Simulation summary

At the DFT-r2SCAN level, MgZrPtZn in No. 216 shows an interband ε2 (0.5 eV) of 30, an interband ε2 (0.75 eV) of 29, an interband ε2 (1 eV) of 29, an interband ε2 (1.25 eV) of 41, an interband ε2 (1.5 eV) of 32 and an interband ε2 (2 eV) of 16.
At the DFT-r2SCAN level, BaAg2Ge2 in No. 139 shows an interband ε2 (0.5 eV) of 18, an interband ε2 (0.75 eV) of 14, an interband ε2 (1 eV) of 11, an interband ε2 (1.25 eV) of 9.5, an interband ε2 (1.5 eV) of 7.9 and an interband ε2 (2 eV) of 11.
At the DFT-r2SCAN level, La2CoInSn in No. 123 shows an interband ε2 (3 eV) of 15 and an interband ε2 (5 eV) of 7.6.
According to DFT-r2SCAN, Hf5ZnBi3 in P63/mcm has an interband ε2 (0.5 eV) of 63, an interband ε2 (0.75 eV) of 51, an interband ε2 (1 eV) of 41, an interband ε2 (1.25 eV) of 34, an interband ε2 (1.5 eV) of 30 and an interband ε2 (2 eV) of 22.
According to DFT-r2SCAN, Y2PdPt4Al3 in P-4m2 has an interband ε2 (3 eV) of 11 and an interband ε2 (5 eV) of 7.1.
At the DFT-r2SCAN level, Na2Cu2Se3 in No. 12 shows an interband ε2 (3 eV) of 1.6 and an interband ε2 (5 eV) of 5.0.
At the DFT-r2SCAN level, HfNiAu in No. 107 shows an interband ε2 (3 eV) of 19 and an interband ε2 (5 eV) of 8.4.
According to DFT-r2SCAN, Y6Rh5Ga in Immm has an interband ε2 (0.5 eV) of 83, an interband ε2 (0.75 eV) of 35, an interband ε2 (1 eV) of 25, an interband ε2 (1.25 eV) of 21, an interband ε2 (1.5 eV) of 14 and an interband ε2 (2 eV) of 8.0.